Computed values

formula, system, functional, result
the transition state in the aqueous cleavage of the Si-O bond of Si(CH3)3-OSiH3 (a cluster model of a low-k organosilicate) by H3PO4 with H3O⁺, "3 further explicit waters, etchant at 1 mol/L, its parts already together, direct path with no adduct; at this point: Si-O forms, Si-O breaks and 2 H transfers", ωB97M-V/SMD//B3LYP-D4, Wiberg bond index (WBI) for the Si-O bond to the departing group 0.42; IAO charge on the central Si atom 1.50 e; leaving-oxygen IAO charge -0.85 e; Wiberg bond index (WBI) for the incipient Si–O bond 0.20
first transition state in the aqueous cleavage of the Si-O bond of Si(CH2Cl)(OH)2-OSiH3 (a cluster model of a low-k film or a silane's monolayer) by HF, "3 further explicit waters, etchant at 1 mol/L, associative path; at this point: Si-F forms and 2 H transfers", ωB97M-V/SMD//B3LYP-D4, Wiberg bond index (WBI) for the Si-O bond to the departing group 0.61; IAO charge on the central Si atom 1.80 e; leaving-oxygen IAO charge -1.04 e; Wiberg bond index (WBI) for the incipient Si–F bond 0.34
Si(OH)F₂-OSi(OH)₃ cluster model of SiO₂ at the second transition state of H₃PO₄-mediated Si–O bond hydrolysis in water, "3 further explicit waters, etchant at 1 mol/L, associative path; at this point: H transfer", ωB97M-V/SMD//B3LYP-D4, Wiberg bond index (WBI) for the Si-O bond to the departing group 0.65; IAO charge on the central Si atom 1.97 e; leaving-oxygen IAO charge -1.02 e
"first transition state in the aqueous cleavage of the Si-O bond of SiF-O at a corner of the cage Si4O6, whose other corners bear H (a cluster model of SiO2) by HF2⁻", "3 further explicit waters, etchant at 1 mol/L, associative path; at this point: Si-F forms", ωB97M-V/SMD//B3LYP-D4, Wiberg bond index (WBI) for the Si-O bond to the departing group 0.71; IAO charge on the central Si atom 1.99 e; leaving-oxygen IAO charge -1.01 e; Wiberg bond index (WBI) for the incipient Si–F bond 0.08
first transition state for Si–O bond cleavage in Si(OH)₃-OSi(OH)₃ (SiO₂ cluster model) by H₂SO₄ in water, "3 further explicit waters, etchant at 1 mol/L, its parts already together, associative path; at this point: Si-O forms and H transfer", ωB97M-V/SMD//B3LYP-D4, Wiberg bond index (WBI) for the Si-O bond to the departing group 0.71; IAO charge on the central Si atom 1.91 e; leaving-oxygen IAO charge -1.02 e; Wiberg bond index (WBI) for the incipient Si–O bond 0.25
third transition state in the aqueous cleavage of the Si-O bond of Si(OPO(OH)2)(OSiH3)2-OSiH3 (a cluster model of SiO2) by acid hydrolysis with H3O⁺, "3 further explicit waters, etchant at 1 mol/L, associative path; at this point: Si-O breaks and H transfer", ωB97M-V/SMD//B3LYP-D4, Wiberg bond index (WBI) for the Si-O bond to the departing group 0.30; IAO charge on the central Si atom 1.90 e; leaving-oxygen IAO charge -0.83 e
intermediate in the aqueous cleavage of the Si-O bond of Si((CH2)3NH2)(OH)2-OSiH3 (a cluster model of a low-k film or a silane's monolayer) by F⁻, "3 further explicit waters, etchant at 1 mol/L, associative path; at this point: adduct", ωB97M-V/SMD//B3LYP-D4, Wiberg bond index (WBI) for the Si-O bond to the departing group 0.53; IAO charge on the central Si atom 1.78 e; leaving-oxygen IAO charge -1.02 e; Wiberg bond index of the newly formed Si–F bond 0.40
the second intermediate in the aqueous cleavage of the Si-O bond of Si(OH)3-OSiH3 (a cluster model of SiO2) by HF2⁻ with NH4⁺, "3 further explicit waters, etchant at 1 mol/L, its parts already together, associative path; at this point: adduct", ωB97M-V/SMD//B3LYP-D4, Wiberg bond index (WBI) for the Si-O bond to the departing group 0.38; IAO charge on the central Si atom 1.92 e; leaving-oxygen IAO charge -0.89 e; Wiberg bond index of the newly formed Si–F bond 0.52
second transition state in the aqueous cleavage of the Si-O bond of Si(C2H5)(OH)2-OSiH3 (a cluster model of a low-k film or a silane's monolayer) by water (helped by H3PO4), "3 further explicit waters, etchant at 1 mol/L, associative path; at this point: Si-O breaks and 2 H transfers", ωB97M-V/SMD//B3LYP-D4, Wiberg bond index (WBI) for the Si-O bond to the departing group 0.36; IAO charge on the central Si atom 1.77 e; leaving-oxygen IAO charge -0.86 e
second intermediate in the aqueous cleavage of the Si-O bond of Si(OH)2F-OSi(OH)3 (a cluster model of SiO2) by water (helped by F⁻), "3 further explicit waters, etchant at 1 mol/L, associative path; at this point: adduct", ωB97M-V/SMD//B3LYP-D4, Wiberg bond index (WBI) for the Si-O bond to the departing group 0.66; IAO charge on the central Si atom 1.91 e; leaving-oxygen IAO charge -1.03 e
the second transition state in the aqueous cleavage of the Si-O bond of SiF3-OAs(OH)2 (a cluster model of arsenic-doped oxide) by HF with H3O⁺, "3 further explicit waters, etchant at 1 mol/L, its parts already together, associative path; at this point: 2 H transfers", ωB97M-V/SMD//B3LYP-D4, Wiberg bond index (WBI) for the Si-O bond to the departing group 0.61; IAO charge on the central Si atom 2.06 e; leaving-oxygen IAO charge -0.84 e
second transition state in the aqueous cleavage of the Si-O bond of Si(CH3)3-OSi(OH)3 (a cluster model of a silylated oxide or low-k film) by F⁻ with NH4⁺, "3 further explicit waters, etchant at 1 mol/L, its parts already together, associative path; at this point: Si-O breaks", ωB97M-V/SMD//B3LYP-D4, Wiberg bond index (WBI) for the Si-O bond to the departing group 0.20; IAO charge on the central Si atom 1.60 e; leaving-oxygen IAO charge -1.05 e
second intermediate along the reaction coordinate for Si–O cleavage by HF₂⁻ in water (SiO₂ modeled as a Si(OSiH₃)F₂-OSiH₃ cluster), "3 further explicit waters, etchant at 1 mol/L, associative path; at this point: adduct", ωB97M-V/SMD//B3LYP-D4, Wiberg bond index (WBI) for the Si-O bond to the departing group 0.55; IAO charge on the central Si atom 1.97 e; leaving-oxygen IAO charge -1.01 e
first intermediate in the aqueous cleavage of the Si-O bond of Si(OSiH3)2(OH)-OSiH3 (a cluster model of SiO2) by NH2OH (by its O), "3 further explicit waters, etchant at 1 mol/L, associative path; at this point: adduct", ωB97M-V/SMD//B3LYP-D4, Wiberg bond index (WBI) for the Si-O bond to the departing group 0.66; IAO charge on the central Si atom 1.85 e; leaving-oxygen IAO charge -1.02 e
first activated complex in the rupture of the Si-O bond of the SiO₂ model cluster SiF₃-OSiF₃ by H2O in aqueous medium, "3 further explicit waters, in pure water, associative path; at this point: Si-O forms", ωB97M-V/SMD//B3LYP-D4, Wiberg bond index (WBI) for the Si-O bond to the departing group 0.71; IAO charge on the central Si atom 2.13 e; leaving-oxygen IAO charge -1.02 e; Wiberg bond index (WBI) for the incipient Si–O bond 0.13
the third transition state in the aqueous cleavage of the Si-O bond of Si(CH2SiH3)(OH)2-OSiH3 (a cluster model of a low-k film or a silane's monolayer) by H3PO4, "3 further explicit waters, etchant at 1 mol/L, associative path; at this point: Si-O breaks and 2 H transfers", ωB97M-V/SMD//B3LYP-D4, Wiberg bond index (WBI) for the Si-O bond to the departing group 0.34; IAO charge on the central Si atom 1.78 e; leaving-oxygen IAO charge -0.95 e
first intermediate in the aqueous cleavage of the Si-O bond of Si(OH)3-OAl(OH)2(H2O) (a cluster model of a silicate of Al) by acid hydrolysis with H3O⁺, "3 further explicit waters, etchant at 1 mol/L, associative path; at this point: adduct", ωB97M-V/SMD//B3LYP-D4, Wiberg bond index (WBI) for the Si-O bond to the departing group 0.51; IAO charge on the central Si atom 1.91 e; leaving-oxygen IAO charge -0.88 e
fifth transition state in the aqueous cleavage of the Si-O bond of Si(OH)F2-OSiH3 (a cluster model of SiO2) by F⁻, "6 further explicit waters, etchant at 1 mol/L, associative path; at this point: Si-O breaks", ωB97M-V/SMD//B3LYP-D4, Wiberg bond index (WBI) for the Si-O bond to the departing group 0.14; IAO charge on the central Si atom 1.97 e; leaving-oxygen IAO charge -0.89 e
intermediate in the aqueous cleavage of the Si-O bond of Si(CH3)2(OH)-OSi(OH)3 (a cluster model of a low-k organosilicate) by HF, "3 further explicit waters, etchant at 1 mol/L, associative path; at this point: adduct", ωB97M-V/SMD//B3LYP-D4, Wiberg bond index (WBI) for the Si-O bond to the departing group 0.48; IAO charge on the central Si atom 1.73 e; leaving-oxygen IAO charge -1.04 e; Wiberg bond index of the newly formed Si–F bond 0.43
second transition state for Si–O bond cleavage in Si(OSiH₃)(OH)₂-OSiH₃ (SiO₂ cluster model) by HF in aqueous solution, "6 further explicit waters, etchant at 1 mol/L, associative path; at this point: 2 H transfers", ωB97M-V/SMD//B3LYP-D4, Wiberg bond index (WBI) for the Si-O bond to the departing group 0.43; IAO charge on the central Si atom 1.91 e; leaving-oxygen IAO charge -0.92 e
the second transition state in the aqueous cleavage of the Si-O bond of Si(OH)3-OAl(OH)3⁻ (a cluster model of a silicate of Al) by water (helped by H3PO4), "3 further explicit waters, etchant at 1 mol/L, associative path; at this point: H transfer", ωB97M-V/SMD//B3LYP-D4, Wiberg bond index (WBI) for the Si-O bond to the departing group 0.41; IAO charge on the central Si atom 1.88 e; leaving-oxygen IAO charge -0.85 e
first intermediate in the aqueous cleavage of the Si-O bond of SiF3-OGe(OH)3 (a cluster model of SiGe's oxide) by acid hydrolysis with H3O⁺, "3 further explicit waters, etchant at 1 mol/L, associative path; at this point: adduct", ωB97M-V/SMD//B3LYP-D4, Wiberg bond index (WBI) for the Si-O bond to the departing group 0.72; IAO charge on the central Si atom 2.04 e; leaving-oxygen IAO charge -0.98 e
the third transition state in the aqueous cleavage of the Si-O bond of Si(CH3)(OH)2-OSiH3 (a cluster model of a low-k organosilicate) by HF, "3 further explicit waters, etchant at 1 mol/L, associative path; at this point: Si-O breaks", ωB97M-V/SMD//B3LYP-D4, Wiberg bond index (WBI) for the Si-O bond to the departing group 0.17; IAO charge on the central Si atom 1.86 e; leaving-oxygen IAO charge -0.88 e
"first intermediate in the aqueous cleavage of the Si-O bond of Si-OH at a corner of the cage Si4O6, whose other corners bear H (a cluster model of SiO2) by HF2⁻", "3 further explicit waters, etchant at 1 mol/L, associative path; at this point: adduct", ωB97M-V/SMD//B3LYP-D4, Wiberg bond index (WBI) for the Si-O bond to the departing group 0.72; IAO charge on the central Si atom 1.90 e; leaving-oxygen IAO charge -0.86 e; Wiberg bond index of the newly formed Si–F bond 0.51
sixth intermediate in the aqueous cleavage of the Si-O bond of SiF3-OSi(NH2)3 (a cluster model of silicon oxynitride) by HF2⁻, "3 further explicit waters, etchant at 1 mol/L, associative path; at this point: adduct", ωB97M-V/SMD//B3LYP-D4, Wiberg bond index (WBI) for the Si-O bond to the departing group 0.39; IAO charge on the central Si atom 2.00 e; leaving-oxygen IAO charge -0.84 e
second transition state in the aqueous cleavage of the Si-O bond of SiF2-O in the ring SiF2O(SiH2O)3 (a cluster model of SiO2) by OH⁻, "3 further explicit waters, etchant at 1 mol/L, associative path; at this point: Si-O breaks", ωB97M-V/SMD//B3LYP-D4, Wiberg bond index (WBI) for the Si-O bond to the departing group 0.14; IAO charge on the central Si atom 2.01 e; leaving-oxygen IAO charge -1.04 e
first transition state in the aqueous cleavage of the Si-O bond of Si(CH3)(OH)2-OSi(OH)3 (a cluster model of a low-k organosilicate) by H3PO4, "3 further explicit waters, etchant at 1 mol/L, associative path; at this point: Si-O forms", ωB97M-V/SMD//B3LYP-D4, Wiberg bond index (WBI) for the Si-O bond to the departing group 0.66; IAO charge on the central Si atom 1.79 e; leaving-oxygen IAO charge -1.01 e; Wiberg bond index (WBI) for the incipient Si–O bond 0.24
first intermediate in the aqueous cleavage of the Si-O bond of Si(OH)3-OSn(OH)3 (a cluster model of a silicate of Sn) by water (helped by H3PO4), "3 further explicit waters, etchant at 1 mol/L, associative path; at this point: adduct", ωB97M-V/SMD//B3LYP-D4, Wiberg bond index (WBI) for the Si-O bond to the departing group 0.72; IAO charge on the central Si atom 1.87 e; leaving-oxygen IAO charge -1.01 e
intermediate in the aqueous cleavage of the Si-O bond of Si(CH3)3-OSiH3 (a cluster model of a low-k organosilicate) by water (helped by ethylenediamine), "3 further explicit waters, etchant at 1 mol/L, associative path; at this point: adduct", ωB97M-V/SMD//B3LYP-D4, Wiberg bond index (WBI) for the Si-O bond to the departing group 0.41; IAO charge on the central Si atom 1.50 e; leaving-oxygen IAO charge -1.02 e
fourth transition state in the aqueous cleavage of the Si-O bond of SiF3-OSi(OH)3 (a cluster model of SiO2) by HF with acetic acid, "3 further explicit waters, etchant at 1 mol/L, its parts already together, associative path; at this point: Si-O breaks", ωB97M-V/SMD//B3LYP-D4, Wiberg bond index (WBI) for the Si-O bond to the departing group 0.03; IAO charge on the central Si atom 2.07 e; leaving-oxygen IAO charge -0.92 e
second transition state in the aqueous cleavage of the Si-O bond of SiF3-OSi(CH3)3 (a cluster model of a silylated oxide or low-k film) by acid hydrolysis with H3O⁺, "3 further explicit waters, etchant at 1 mol/L, associative path; at this point: H transfer", ωB97M-V/SMD//B3LYP-D4, Wiberg bond index (WBI) for the Si-O bond to the departing group 0.67; IAO charge on the central Si atom 2.04 e; leaving-oxygen IAO charge -0.98 e
the first transition state in the aqueous cleavage of the Si-O bond of Si(OH)2F-OSi(OH)3 (a cluster model of SiO2) by NH2O⁻, "3 further explicit waters, etchant at 1 mol/L, associative path; at this point: Si-O forms and H transfer", ωB97M-V/SMD//B3LYP-D4, Wiberg bond index (WBI) for the Si-O bond to the departing group 0.70; IAO charge on the central Si atom 1.94 e; leaving-oxygen IAO charge -1.03 e; Wiberg bond index (WBI) for the incipient Si–O bond 0.21